Heusler Co2MnSb in Fm-3m was studied in r2SCAN meta-GGA, where its density equals 9.18 g/cm³, its energy above competing phases equals -9 meV/atom, its cohesive energy equals 3.97 eV/atom and its states at Fermi level equals 0.20 per eV per atom.

Be4SiN4 in P-43m, No. 215 was studied in r2SCAN meta-GGA, where its density equals 3.06 g/cm³ and its cohesive energy equals 5.51 eV/atom.

Ba3LaTiV3O12 in R-3m, No. 166 was studied in r2SCAN meta-GGA, where its density equals 6.39 g/cm³, its energy above competing phases equals 27 meV/atom, its cohesive energy equals 6.31 eV/atom and its states at Fermi level equals 0.13 per eV per atom.

W2FePd in P-1 was studied in r2SCAN meta-GGA, where its density equals 14.84 g/cm³, its energy above competing phases equals 34 meV/atom, its cohesive energy equals 6.20 eV/atom and its states at Fermi level equals 0.49 per eV per atom.

Within r2SCAN meta-GGA, Al2Si in Cmcm is found to have a density of 2.64 g/cm³, an energy above competing phases of 44 meV/atom, a cohesive energy of 3.91 eV/atom and a states at Fermi level of 0.27 per eV per atom.

MgSb4Te4 in R3m, No. 160 was studied in r2SCAN+rVV10, where its density equals 5.84 g/cm³, its energy above competing phases equals 75 meV/atom and its cohesive energy equals 2.78 eV/atom.

LaAu3Zn5 in P4mm, No. 99 was studied in r2SCAN meta-GGA, where its density equals 10.74 g/cm³, its energy above competing phases equals 65 meV/atom, its cohesive energy equals 2.80 eV/atom and its states at Fermi level equals 0.36 per eV per atom.

Mg2Os2O7 in I4122, No. 98 was studied in r2SCAN meta-GGA, where its density equals 7.20 g/cm³, its energy above competing phases equals 132 meV/atom and its cohesive energy equals 5.30 eV/atom.

Within r2SCAN+rVV10, NbAs3O3 in P21, No. 4 (ISPIN = 1) is found to have a density of 5.06 g/cm³, a cohesive energy of 5.03 eV/atom and a states at Fermi level of 0.017 per eV per atom.

HgSnGeAs2 in Imma, No. 74 was studied in r2SCAN+rVV10, where its density equals 6.60 g/cm³, its energy above competing phases equals 112 meV/atom, its cohesive energy equals 2.83 eV/atom and its states at Fermi level equals 0.16 per eV per atom.

Within r2SCAN meta-GGA, Nb8V3N12 in P-31m, No. 162 is found to have a density of 7.33 g/cm³, a cohesive energy of 6.63 eV/atom and a states at Fermi level of 0.268 per eV per atom.

Bi2Mg9Te6 in C2 was studied in r2SCAN+rVV10, where its density equals 4.09 g/cm³ and its cohesive energy equals 2.90 eV/atom.

Within r2SCAN meta-GGA, CuMgMo2N3 in P-6m2 is found to have a density of 7.07 g/cm³, an energy above competing phases of 207 meV/atom, a cohesive energy of 5.02 eV/atom and a states at Fermi level of 0.39 per eV per atom.

CoNi2Zn2P2S2 in P1, No. 1 was studied in r2SCAN+rVV10, where its density equals 5.30 g/cm³, its energy above competing phases equals 92 meV/atom, its cohesive energy equals 4.13 eV/atom and its states at Fermi level equals 0.29 per eV per atom.

Within r2SCAN+U, Mn3O2(OH)2 in I213, No. 199 is found to have a density of 3.58 g/cm³ and an energy above competing phases of 87 meV/atom.

Within r2SCAN meta-GGA, YW4B in C2/m, No. 12 is found to have a density of 13.67 g/cm³, an energy above competing phases of 69 meV/atom, a cohesive energy of 7.13 eV/atom and a states at Fermi level of 0.45 per eV per atom.

CuNi2CrO6 in P21/m, No. 11 was studied in r2SCAN+U, where its density equals 5.30 g/cm³, its energy above competing phases equals 94 meV/atom and its states at Fermi level equals 0.04 per eV per atom.

Within r2SCAN+rVV10, NiAs-type FeS is found to have a density of 5.05 g/cm³ and a cohesive energy of 4.34 eV/atom. In the lab, it shows a density of 4.7 g/cm³ (hexagonal, 300 K) and a cohesive energy of 4.14 eV per atom (NiAs type).

Within r2SCAN+rVV10, YScTe3 in Pnma, No. 62 is found to have a density of 5.75 g/cm³, an energy above competing phases of 24 meV/atom and a cohesive energy of 4.75 eV/atom.

Hf5MoN6 in C2/m, No. 12 was studied in r2SCAN meta-GGA, where its density equals 13.04 g/cm³, its energy above competing phases equals 105 meV/atom, its cohesive energy equals 7.16 eV/atom and its states at Fermi level equals 0.37 per eV per atom.

CuCoIn2Se5 in Pm, No. 6 was studied in r2SCAN+rVV10, where its density equals 5.73 g/cm³, its energy above competing phases equals 59 meV/atom, its cohesive energy equals 3.57 eV/atom and its states at Fermi level equals 0.39 per eV per atom.

Ir3O5 in Pmn21 was studied in r2SCAN meta-GGA, where its density equals 12.03 g/cm³, its energy above competing phases equals 177 meV/atom, its cohesive energy equals 5.16 eV/atom and its states at Fermi level equals 0.44 per eV per atom.

Within r2SCAN meta-GGA, MnB3 in C2/m is found to have a density of 4.89 g/cm³, an energy above competing phases of 35 meV/atom, a cohesive energy of 5.69 eV/atom and a states at Fermi level of 0.18 per eV per atom.

YC3N5 in P1, No. 1 was studied in r2SCAN+rVV10, where its density equals 2.54 g/cm³, its energy above competing phases equals 93 meV/atom, its cohesive energy equals 6.23 eV/atom and its states at Fermi level equals 0.00 per eV per atom.